DFT results

Q: What does r²SCAN+rVV10 give for Pd1 Sb1 Te1 [P2_1/c]?
A: The Drude plasma energy ħΩ_p is 3.79 eV, the rms electron group velocity at E_F is 5.37 ×10⁵ m/s, the interconnect figure of merit ρλ is 19.7 ×10⁻¹⁶ Ω m², the lowest plasma frequency ω_p is 3.14 eV, the Drude plasma energy (maximum over directions) is 4.31 eV and the best-axis ρλ is 15.8 ×10⁻¹⁶ Ω m².

Q: What does DFT (r2SCAN) give for Ca2 Pt3 Y2 [R-3m]?
A: The Drude plasma energy ħΩ_p is 3.59 eV, the rms electron group velocity at E_F is 4.23 ×10⁵ m/s, the interconnect figure of merit ρλ is 17.3 ×10⁻¹⁶ Ω m², the lowest plasma frequency ω_p is 3.06 eV, the Drude plasma energy (maximum over directions) is 3.82 eV and the best-axis ρλ is 15.7 ×10⁻¹⁶ Ω m².